Computed values

Compound & Space group & System & Theory & Remark & Cleavage energy E_cl [J/m^2] \\
\hline
BiRhBr6 & No. 5 & nanosheet, 2 layers & HSE06+D3 & - & 0.1 \\
Bi4Sb2Se4Te5 & No. 8 & nanosheet, 2 layers & r²SCAN+D3(BJ) & - & 0.3 \\
RhGaSe3 & No. 11 & nanosheet, 3 layers & rVV10 & doubtful: differences from other cells or methods may come from unequal k-meshes, smearings or other settings & 0.4 \\
ZrTeS4 & C2/m & sheet, 1 layer & rVV10 & - & 0.4 \\